With optB88-vdW, we obtain for Ge3 O8 Sn1 (P2, No. 3) (+2% strain along the [001] axis, no transverse cell relaxation) (remark: doubtful) a hole mass (harmonic mean over directions) of 0.543 m_e.
With LDA (VWN), we obtain for the calcium zinc molybdenum oxide Ca2ZnMoO6 (I4/m, No. 87) a mean electron effective mass of 2.03 electron masses.
With SevenNet-0 (machine-learned potential), we obtain for antiperovskite Mn3InC (Pm-3m) a volume of 12 Å³ per atom.
Calculations on the copper gallium sulfide CuGaS2 (P4/mmm, No. 123) (-2.4% strain along the [001] axis, no transverse cell relaxation) with LDA yield a density of states within about 0.2 eV of the Fermi level of 0.339 states/eV per atom, a mean Fermi velocity of 7.418 10⁵ m/s, an energy relative to the unstrained cell of 6.943 meV/atom and a uniaxial stress, positive in tension of -6.477 GPa.